Simulation summary

Within r2SCAN, Ti2Pd3Al (space group Cmmm) is found to have a size of the Al NMR quadrupolar coupling C<sub>Q</sub> of 2.74 MHz and an Al NQR frequency ν<sub>NQR</sub> (highest line) of 0.813 MHz.
Within r2SCAN, La<sub>5</sub>RhZn<sub>2</sub> (space group Pbam, No. 55) is found to have a partial DOS of La 5d states at E<sub>F</sub> per eV and La atom of 1.14, a partial DOS of La 4f states at E<sub>F</sub> per eV and La atom of 0.12, a partial DOS of Rh 4d states at E<sub>F</sub> per eV and Rh atom of 0.19 and a partial DOS of Zn 3d states at E<sub>F</sub> per eV and Zn atom of 0.013.
Within r2SCAN, SrCaAuGa (space group Amm2, No. 38) is found to have an atomic volume of 28.1 A^3/atom.
Within r2SCAN, BaPt<sub>2</sub>Al<sub>2</sub> (space group P2<sub>1</sub>/c, No. 14) is found to have a n(Ba 5p) per atom summed over filled states of 6.0, an occupied Ba 5p band centre relative to E<sub>F</sub> of -13.72 eV, a n(Pt 5d) per atom summed over filled states of 9.1, an occupied Pt 5d band centre relative to E<sub>F</sub> of -3.71 eV, a n(Al 3p) per atom summed over filled states of 2.3 and an occupied Al 3p band centre relative to E<sub>F</sub> of -3.09 eV.
BiInMoO6 (space group P-31c) was studied in r2SCAN+SOC, where its spin splitting ΔE<sub>VB</sub> equals 0.00 meV, its valence-band spin-splitting strength α<sub>v</sub> equals 0.00 eV Å, its spin splitting of the conduction band equals 0.00 meV and its conduction-band spin-splitting coefficient α equals 0.00 eV Å.
Within r2SCAN, Ti<sub>2</sub>Ni<sub>2</sub>Cu<sub>2</sub>InGa (space group P-4m2, No. 115) is found to have a CIE L* of 72, an a* value of -2, a b* of 0.00 and a CIE 1976 a,b chroma of 2.
Within r2SCAN, TbRu2Ge2 (space group I4/mmm) is found to have an elastic shear modulus of 67.0 GPa, a Young's modulus (Y) of 175 GPa, a Poisson's ratio (μ) of 0.30, a mass density of 9.53 g cm⁻³, a B of 148 GPa and an A^U of 0.16.
SrMgGa (space group C2/m, No. 12) was studied in r2SCAN, where its ρλ figure of merit along the worst transport axis equals 32.1 ×10⁻¹⁶ Ω m².
ZrPt2Zn (space group Fm-3m) was studied in r2SCAN, where its CIE L* equals 67, its a* value equals 16, its b* equals 3 and its CIE 1976 a,b chroma equals 16.
Ba2MgCuZn2 (space group Ibam) was studied in r2SCAN, where its Fermi-level density of states equals 0.69 per eV per atom.
Within r2SCAN, LaMgPtAl (space group Cmc2<sub>1</sub>, No. 36) is found to have an unscreened Drude plasma energy of 3.13 eV, a smallest eigenvalue of the unscreened plasma frequency tensor of 2.88 eV, a position of the lowest plasmon resonance of 12.68 eV, a solar energy absorption of an opaque layer of 43 %, a visible light transmission (VLT) through a 10 nm film of 22 % and a hyperbolic spectral bandwidth Δ(ħω) of 0.00 eV.
VCl<sub>2</sub>F (space group C2/m, No. 12) was studied in r2SCAN+U+rVV10, where its E<sub>form</sub> equals -2.07 eV atom⁻¹.
NiPt<sub>2</sub>Cu<sub>2</sub> (space group C2/m, No. 12) was studied in r2SCAN, where its compression modulus equals 207 GPa.
Within r2SCAN+U shifted to the HSE06 gap, Rb3UF8 (space group I4/mmm) is found to have a refractive index perpendicular to the c axis at 589 nm of 1.51 and a refractive index along the c axis at 589 nm of 1.50.
Sr3Zn5 (space group C2/m) was studied in r2SCAN, where its partial DOS of Sr 4d states at E<sub>F</sub> per eV and Sr atom equals 0.93 and its partial DOS of Zn 3d states at E<sub>F</sub> per eV and Zn atom equals 0.007.
SrFeN3 (space group Cmcm) was studied in r2SCAN shifted to the HSE06 gap, where its a-axis refractive index at 589 nm equals 5.33, its refractive index along the b axis at 589 nm equals 3.57 and its refractive index along the c axis at 589 nm equals 3.11.
Within r2SCAN shifted to the HSE06 gap, SnSbO<sub>2</sub>Br (space group Cmcm, No. 63) is found to have a calculated absorption edge offset above E<sub>g</sub> of 0.53 eV, a direct optical absorption onset E<sub>onset</sub> at 10 μm⁻¹ of 3.55 eV, an α at 589 nm (direct transitions only) of 0.00 per μm and a η<sub>max</sub> of an ideal 0.5 μm thick solar cell (direct transitions only) of 5.9 %.
Sr<sub>2</sub>Au<sub>4</sub>Sn<sub>3</sub>Ge (space group P-4m2, No. 115) was studied in r2SCAN, where its CIE L* equals 79, its a* value equals 0.00, its b* equals 9 and its CIE 1976 a,b chroma equals 9.
Within r2SCAN, In<sub>5</sub>Sn (space group R32, No. 155) is found to have a bare plasma frequency ω<sub>pl</sub> of 8.92 eV, a root-mean-square Fermi velocity of 13.1 ×10⁵ m/s, a bulk resistivity × electron mean free path of 8.39 ×10⁻¹⁶ Ω m², an ω<sub>p</sub>,min of 8.18 eV, a max. plasma freq. of 9.27 eV and a resistivity–mean free path product along the best axis of 7.99 ×10⁻¹⁶ Ω m².
Within r2SCAN, K<sub>2</sub>Cu<sub>3</sub>Zn(PO<sub>4</sub>)<sub>3</sub>F (space group P2<sub>1</sub>/m, No. 11) is found to have an E<sub>hull</sub> of 0.0 meV atom⁻¹, a cohesive energy of 4.74 eV atom⁻¹ and a mass density of 3.81 g cm⁻³.
Within HSE06, CuNi2Mn3(PO4)6 (space group P1) is found to have a calculated smallest valence-to-conduction band separation at the same k-point of 1.06 eV.
Within r2SCAN+rVV10 shifted to the HSE06 gap, Rb<sub>3</sub>AsSe<sub>4</sub> (space group Pnma, No. 62) is found to have an a-axis refractive index at 589 nm of 2.39, a refractive index along the b axis at 589 nm of 2.37 and a refractive index along the c axis at 589 nm of 2.22.
C16H8F2N2O2 (space group P21/c) was studied in r2SCAN+SOC, where its spin splitting ΔE<sub>VB</sub> equals 0.00 meV, its valence-band spin-splitting strength α<sub>v</sub> equals 0.00 eV Å, its spin splitting of the conduction band equals 0.00 meV and its conduction-band spin-splitting coefficient α equals 0.00 eV Å.
Within r2SCAN+rVV10, CsLuZnTe2Se (space group Cmcm) is found to have an E<sub>form</sub> of -1.37 eV atom⁻¹.